Simulation summary

TiMnCoGe [F-43m] was studied in r2SCAN, where its highest polar LO phonon frequency equals 371 cm⁻¹.

Within r2SCAN, chekhovichite (Bi2Te2O5(TeO3)2) is found to have a highest polar LO phonon frequency of 771 cm⁻¹.

Sr3P4 [Fdd2] was studied in r2SCAN and r2SCAN+rVV10, where its highest polar LO phonon frequency equals 412 cm⁻¹.

triclinic CaGe2O5 was studied in r2SCAN, where its highest polar LO phonon frequency equals 854 cm⁻¹.

K4P2S6·4H2O [P21/c] was studied in r2SCAN, where its highest polar LO phonon frequency equals 3610 cm⁻¹.

Within r2SCAN and r2SCAN+rVV10, Rb3SmP2S8 [P21] is found to have a highest polar LO phonon frequency of 627 cm⁻¹.

Rb2LaNb2O7Cl [P4/mmm] was studied in r2SCAN, where its highest polar LO phonon frequency equals 928 cm⁻¹.

Within r2SCAN, Ca2ZnAsP [Cmc21] is found to have a highest polar LO phonon frequency of 331 cm⁻¹.